{"formula": "HfTa2Si6", "sg": "C222", "xc": "DFT-PBEsol", "cell volume per atom [Å^3/atom]": 15}
{"formula": "ZrVNiSi2", "sg": "I-4m2", "xc": "DFT-PBEsol", "electronic density of states near the Fermi level (within about 0.2 eV) [states/eV per atom]": 1.020, "spin polarization near the Fermi level [%]": -10.34, "largest single-site spin moment (m_max) [μ_B]": 0.289}
{"formula": "CsAuAgCl3", "sg": "Ama2", "case": "(001) in-plane biaxial strain of +1.2%", "xc": "DFT-PBE", "maximum first-shell Au–neighbour separation r_max [Å]": 2.331, "strain perpendicular to the (001) plane [%]": -0.253}
{"formula": "Mg6ZnO7", "sg": "R-3m", "case": "under uniaxial strain of -0.8% in the [0001] direction", "xc": "PET-OMAD-S+D3(BJ) (machine-learned potential)", "cell volume per atom [Å^3/atom]": 9}